{"formula": "V8Ga2PbSi", "sg": "I4/mmm", "xc": "PET-OMAD-S (machine-learned potential)", "shear modulus (Hill average) [GPa]": 61.57, "Young's modulus (Hill average) [GPa]": 163.7, "highest zone-centre vibration of the computed cell [cm⁻¹]": 320.6, "Poisson's ratio (Hill average)": 0.329, "longitudinal speed of sound in a polycrystal [km/s]": 5.593, "transverse speed of sound in a polycrystal [km/s]": 2.823}
{"formula": "Ba3CaZn2N2Sb2", "sg": "Pm", "xc": "MACE-MPA-0 (machine-learned potential)", "shear modulus (Hill average) [GPa]": 14.85, "Young's modulus (Hill average) [GPa]": 39.46, "highest zone-centre vibration of the computed cell [cm⁻¹]": 531.1, "energy of mixing from Ca2ZnNSb and Ba2ZnNSb in the P21/m structure [meV/atom]": 19.04, "Poisson's ratio (Hill average)": 0.329, "longitudinal speed of sound in a polycrystal [km/s]": 3.347}